Calculated properties

ScAgSe2 in #160, +1.5% uniaxial strain along [0001] | MS-B86bl | strain-induced change in total energy 1.400 meV/atom | σ_uniaxial (tensile > 0) 1.319 GPa
Cs3KLi2P2 in #6, +3.38% shear strain between [001] and [010] | PET-OMAD-S (machine-learned potential) | strain-induced change in total energy 0.999 meV/atom | shear stress σs 0.290 GPa